DFT results

La6RhTe2 in P-62m / r2SCAN+rVV10 / resistivity times mean free path along worst axis 41.8 ×10⁻¹⁶ Ω m² / spin polarisation of current 22 %
LaIr in P63/mmc / r2SCAN / resistivity times mean free path along worst axis 28.4 ×10⁻¹⁶ Ω m²
LaNi2GaP in P4/nmm / r2SCAN / resistivity times mean free path along worst axis 17.8 ×10⁻¹⁶ Ω m²
Sr2Rh3PdSn4 in P-4m2 / r2SCAN / resistivity times mean free path along worst axis 33.6 ×10⁻¹⁶ Ω m²
Ca4Mg3Ag in P4/mmm / r2SCAN / resistivity times mean free path along worst axis 13.8 ×10⁻¹⁶ Ω m²
Ca3Ni2In2 in Pbcm / r2SCAN / resistivity times mean free path along worst axis 58.4 ×10⁻¹⁶ Ω m²
SrPtAuSb2 in P21/m / r2SCAN / resistivity times mean free path along worst axis 43.1 ×10⁻¹⁶ Ω m²
LaMg2Pd in Cmcm / r2SCAN / resistivity times mean free path along worst axis 44.3 ×10⁻¹⁶ Ω m²
Rh5Ge3 in Pbam / r2SCAN / resistivity times mean free path along worst axis 29.4 ×10⁻¹⁶ Ω m²
Sr2Pd4Ge3P in P-4m2 / r2SCAN / resistivity times mean free path along worst axis 57.5 ×10⁻¹⁶ Ω m²
Ni4Cu3Si in I4/mmm / r2SCAN / resistivity times mean free path along worst axis 12.1 ×10⁻¹⁶ Ω m²
Zr4Zn3Al in P4/mmm / r2SCAN / resistivity times mean free path along worst axis 25.5 ×10⁻¹⁶ Ω m²